bytízite (Cu3SbSe3), (110) surface plane; r²SCAN+rVV10 (remark: perhaps lowered by a distortion); surface energy: 0.43 J/m2
Ti10GaSb6(11-20) surface (space group P-31m); r2SCAN; surface energy: 1.22 J/m2
GaSnBi (space group I4mm); r²SCAN+rVV10; energy of formation: 0.18 eV/atom
TaNiGe(210) surface (space group Pnma), slab: large; BEEF-vdW, on RPBE's structures; adsorption energy of H by BEEF-vdW: -0.59 eV; adsorption energy of N by BEEF-vdW: -0.86 eV; adsorption energy of H less that of N by BEEF-vdW: 0.27 eV
Ca5Zn12GaSb12(0001) surface (space group P-31m); r2SCAN; surface energy: 0.36 J/m2
Ni8In3GaTaTe8 (space group P63/mmc); r²SCAN+rVV10; energy of formation: -0.25 eV/atom
Cs3ReO5 (space group Cmcm); r2SCAN; density: 5.66 g/cm³; energy above competing phases: -118 meV/atom; cohesive energy: 4.62 eV/atom
MnTiN2 (space group I41/amd); r2SCAN; largest atomic moment: 3.45 μB; magnetisation: 1.13 T; size of the spin polarisation at Fermi level: 13 %; lead of parallel spins over the best other order: 9 meV per magnetic atom